At the r²SCAN level, the (0001) HgZr2TiS6 surface in P3m1 shows a surface formation energy of 0.0 J/m2.

At the r²SCAN level, the (110) NaHf4OsBi2 surface in I4/mcm shows a surface formation energy of 0.3 J/m2.

According to r2SCAN+rVV10, the (001) ThZr3Te surface in I4/mmm has a surface formation energy of 1.2 J/m2.

At the r²SCAN level, the (100) DyThAsS2 surface in Pnma shows a surface formation energy of 1.3 J/m2.

At the r2SCAN+rVV10 level, the (0001) surface of SrGaSiH in P3m1 (remark: may be polar) shows a surface formation energy of 0.8 J/m2.

At the GGA-PBE level, the (0001) surface of Ni5S8 in R-3m (no spin) shows a surface formation energy of 0.3 J/m2.

At the r2SCAN+rVV10 level, the (0001) surface of CdCl2 in R-3m shows a surface formation energy of 0.1 J/m2.

At the r²SCAN level, the (110) LiYPd2 surface in Fm-3m shows a surface formation energy of 1.0 J/m2.

At the r2SCAN+rVV10 level, the (100) B19 VPt surface in Pmma shows a surface formation energy of 2.6 J/m2.

At the r²SCAN level, the (102) LaPt2Si2 surface in P4/nmm shows a surface formation energy of 1.4 J/m2.

According to optB86b-vdW, the (10-12) surface of BiSbBr6 in P312 has a surface formation energy of 0.2 J/m2.

According to r2SCAN+rVV10, the (311) VP surface in Fm-3m (remark: perhaps lowered by a distortion) has a surface formation energy of 1.3 J/m2.

According to r2SCAN+rVV10, the (001) CsRu2P2 surface in I4/mmm has a surface formation energy of 0.5 J/m2.

At the r2SCAN+rVV10 level, the (001) HfSiSe surface in P4/nmm shows a surface formation energy of 0.3 J/m2.

At the r²SCAN level, the (110) surface of CaPdH2 in P4/mmm shows a surface formation energy of 0.8 J/m2.

According to r²SCAN, the (001) K3W2Mo4As6 surface in I4/mmm (another cut) has a surface formation energy of 0.8 J/m2.

According to r²SCAN, the (001) Nd8CdS9F8 surface in I4/mmm has a surface formation energy of 0.4 J/m2.

At the r2SCAN+rVV10 level, the (10-12) LiRaPt2Al2 surface in P6_3/mmc shows a surface formation energy of 1.0 J/m2.

According to r2SCAN+rVV10, the (10-12) TcRh surface in P-6m2 has a surface formation energy of 3.5 J/m2.

According to r²SCAN, the (0001) Na3ScF6 surface in R3 has a surface formation energy of 0.4 J/m2.

According to r²SCAN, the (101) CaLa2PtGe2 surface in Pnma has a surface formation energy of 0.7 J/m2.

At the r2SCAN+rVV10 level, the (001) CsCo2Sb2 surface in I4/mmm (no spin) shows a surface formation energy of 0.4 J/m2.

At the r2SCAN+rVV10 level, the (20-1) LaAlF6 surface in C2/m shows a surface formation energy of 0.2 J/m2.

At the r2SCAN+rVV10 level, the (100) B1 LaN surface shows a surface formation energy of 0.8 J/m2.